α-cristobalite SiO2(101) with a single-silanol density of 4.9 nm⁻², after 3.7 nm⁻² of OH were swapped for F, 1.63 nm² cell by HSE06//r²SCAN+rVV10 -> vacuum-referenced valence-band maximum (VBM) of the slab -9.76 eV, vacuum-aligned CBM energy of the slab -1.75 eV